Computed values

| formula | case | functional | remark | result |
|---|---|---|---|---|
| clean anatase TiO₂(101) | reaction SiCl4 → SiCl3* + Cl* (dissociative adsorption), 1.16 nm² cell | r2SCAN+rVV10 | - | zero-point correction to the activation barrier (from the adsorbed state) -0.02 eV; zero-point correction to the transition-state energy (relative to the separated reactants) 0.00 eV; zero-point correction to the adsorption energy before reaction 0.02 eV; zero-point correction to the reaction energy (from the separated reactants to the product) 0.02 eV |
| (2×1)-reconstructed Si(100) surface with each dimer atom capped by a single Br | etch step (*Si)2(*SiBr)SiBr + NH3(g) → (*Si)2(*SiBr)Si(NH2) + HBr(g) (NH3 replacing Br), 1.18 nm² cell | r2SCAN+rVV10 | - | zero-point correction to the activation barrier (from the adsorbed state) -0.09 eV; zero-point correction to the transition-state energy (relative to the separated reactants) -0.06 eV; zero-point correction to the adsorption energy before reaction 0.03 eV; zero-point correction to the reaction energy (from the separated reactants to the separated products) -0.10 eV |
| bare TiN(100) surface | reaction Ta(NtBu)(NEt2)3 → Ta(NtBu)(NEt2)2* + NEt2* (dissociative adsorption), 1.16 nm² cell | r2SCAN+rVV10 | crowded by its periodic images | zero-point correction to the activation barrier (from the adsorbed state) -0.04 eV; zero-point correction to the transition-state energy (relative to the separated reactants) -0.04 eV |
| OH-terminated amorphous Ta₂O₅ (4.7 OH/nm²) | reaction O-H* + AlCl3 → O-AlCl2* + HCl (first ligand exchange), 1.27 nm² cell | r2SCAN+rVV10 | one patch of a glass that a learned potential made; other bonds change too | zero-point correction to the activation barrier (from the adsorbed state) -0.07 eV; zero-point correction to the adsorption energy before reaction 0.10 eV |
| amorphous SiO₂ surface with 4.1 OH nm⁻² | etch step (*O)2Si(OH)2 + HF(g) + NH3(g) → (*O)SiF(OH)2 + *OH + NH3(g) (HF breaking the Si-O back bond, with NH3 as the proton's relay), at a site where one Si atom starts bonded to O at 1.60, O at 1.63, O at 1.64, O at 1.64 Å, 1.45 nm² cell | r2SCAN+rVV10 | one patch of a glass that a learned potential made; one site of one small amorphous model; the saddle covers only a later part of the step; the surface is metastable, as it has a lower form | zero-point correction to the activation barrier (from the adsorbed state) 0.00 eV; zero-point correction to the transition-state energy (relative to the separated reactants) 0.16 eV |
| amorphous Al2O3 with 7.2 F per nm² | etch step *AlF + *O + HF(g) + H2O(g) → *AlF-F + *O-H + H2O(g) (HF splitting its H-F bond over AlF and O, with H2O as the proton's relay), at a site with one Al that starts bonded to F at 1.78, O at 1.80, O at 1.88, O at 1.88 and O at 1.88 Å, 1.11 nm² cell | r2SCAN+rVV10 | one patch of a glass that a learned potential made; one site of one small amorphous model; the saddle covers only a later part of the step; the surface is metastable, as it has a lower form | zero-point correction to the activation barrier (from the start of the path) 0.00 eV; zero-point correction to the transition-state energy (relative to the separated reactants) 0.20 eV |
| (OH + H)/Si₀.₅Ge₀.₅(100) (one Si–OH and one Ge–H per dimer, alternate sides of the row) | etch step (*Ge)2(*GeH)Si(OH) + HF(g) → (*Ge)2SiF(OH) + *GeH2 (HF breaking the Si-Ge dimer bond), at the Si that starts bonded to O at 1.66, Ge at 2.39, Ge at 2.39 and Ge at 2.46 Å, whose 2.46 Å bond breaks, 1.22 nm² cell | r2SCAN+rVV10 | one random arrangement of the alloy | zero-point correction to the activation barrier (from the adsorbed state) -0.12 eV; zero-point correction to the transition-state energy (relative to the separated reactants) -0.02 eV; zero-point correction to the adsorption energy before reaction 0.1 eV; zero-point correction to the reaction energy (from the separated reactants to the product) 0.03 eV |
| clean ZnS(110) in the B3 (zinc-blende) structure | etch step *Zn + *SH + HCl(g) → *Zn-Cl + H2S(g) (HCl turning SH into H2S; once the site has reacted with 1 HCl), 1.22 nm² cell | r2SCAN+rVV10 | - | zero-point correction to the activation barrier (from the adsorbed state) -0.03 eV; zero-point correction to the transition-state energy (relative to the separated reactants) 0.00 eV; zero-point correction to the adsorption energy before reaction 0.03 eV; zero-point correction to the reaction energy (from the separated reactants to the separated products) -0.02 eV |
| InN (101̄0) surface, otherwise clean | reaction OH* + H* → O* + H2(g) (elimination from an adsorbed fragment; the group's H leaves with the other site's H) at two bonded surface atoms (In-OH and N-H), 1.61 nm² cell | r2SCAN+rVV10 | the surface rearranged as it relaxed | zero-point correction to the activation barrier (from the start of the path) -0.28 eV |
| fluorinated wurtzite ZnO(10-10), with 11.9 F per nm² | ligand transfer F* + SiI4 → I* + SiFI3, which hands I to a top Zn atom (originally bonded to 4 F and 1 O), 1.34 nm² cell | r2SCAN+rVV10 | the surface is metastable, as it has a lower form | zero-point correction to the activation barrier (from the adsorbed state) -0.01 eV; zero-point correction to the transition-state energy (relative to the separated reactants) 0.00 eV; zero-point correction to the adsorption energy before reaction 0.01 eV; zero-point correction to the reaction energy (from the separated reactants to the separated products) 0.01 eV |
| (0001)-oriented β-Si₃N₄ covered by NH₂ and NH species at respective areal densities of 6.0 and 6.0 per nm² | etch step (*N)2(*NH)SiBr + HF(g) → (*N)2(*NH)SiF + HBr(g) (HF replacing Br), 1.50 nm² cell | r2SCAN+rVV10 | - | zero-point correction to the activation barrier (from the adsorbed state) -0.02 eV |
| hydroxylated monoclinic HfO2(-111), with 2.3 terminal OH and 2.3 bridging OH per nm² | reaction O-H* + O-Zr(OH)3* → (O)2Zr(OH)2* + H2O (condensation; following O-H* + ZrCl4 → O-ZrCl3* + HCl and then O-ZrCl3* + H2O → O-ZrCl2(OH)* + HCl and then O-ZrCl2(OH)* + H2O → O-ZrCl(OH)2* + HCl and then O-ZrCl(OH)2* + H2O → O-Zr(OH)3* + HCl; the grafted Zr is bonded to two O and one OH of the surface), 1.31 nm² cell | r2SCAN+rVV10 | - | zero-point correction to the activation barrier -0.06 eV; zero-point correction to the reaction energy (to the separated products) -0.05 eV |
| GaAs (110) surface, otherwise clean | reaction SiH3* → SiH2* + H* (decomposition of an adsorbed fragment; the group's H moves to a surface Ga atom that is two bonds from its site, and its Si atom bonds to a surface As atom that is three or more bonds from its site) at two bonded surface atoms (Ga-SiH3 and As-H), 1.35 nm² cell | r2SCAN+rVV10 | - | zero-point correction to the activation barrier -0.07 eV; zero-point correction to the reaction energy -0.01 eV |
| hydroxylated monoclinic ZrO₂(1̄11) surface bearing 4.5 bridging OH per nm² | reaction O-Zr(OtBu)3* + H2O → O-Zr(OH)(OtBu)2* + tBuOH (co-reactant's ligand exchange; following O-H* + Zr(OtBu)4 → O-Zr(OtBu)3* + tBuOH; the grafted Zr is bonded to two O of the surface), 1.33 nm² cell | r2SCAN+rVV10 | - | zero-point correction to the activation barrier (from the adsorbed state) -0.10 eV; zero-point correction to the transition-state energy (relative to the separated reactants) 0.03 eV; zero-point correction to the adsorption energy before reaction 0.13 eV; zero-point correction to the reaction energy (from the separated reactants to the separated products) 0.11 eV |
| clean (101̄0)-oriented AlN surface | reaction C3H8(g) → CH(CH3)2* + H* (dissociative adsorption; CH(CH3)2 goes to the Al atom and H to the N atom) at two top atoms that face each other across a trough (bare Al and bare N), 1.23 nm² cell | r2SCAN+rVV10 | - | zero-point correction to the activation barrier (from the adsorbed state) -0.13 eV; zero-point correction to the transition-state energy (relative to the separated reactants) -0.12 eV; zero-point correction to the adsorption energy before reaction 0.02 eV; zero-point correction to the reaction energy (from the separated reactants to the product) -0.01 eV |